Calculated properties

* In3Ir2Sr2 [C2/m]: r2SCAN meta-GGA theoretical band gap 0.00 eV
* FeLaBaO4 [I4mm]: r2SCAN+U theoretical band gap 2.57 eV
* AuCsI2Cl [I4/mmm]: HSE06 hybrid DFT theoretical band gap 0.82 eV
* LiK2AsF6 [Fm-3m]: HSE06 hybrid DFT theoretical band gap 5.98 eV
* PuMnKS3 [Cmcm]: HSE06 hybrid DFT theoretical band gap 2.60 eV
* MgS [P63/m]: r2SCAN+rVV10 theoretical band gap 4.08 eV
* V2PuHgO8 [C2/m]: r2SCAN+U theoretical band gap 1.83 eV
* InLaS2 [R3m]: HSE06 hybrid DFT theoretical band gap 1.95 eV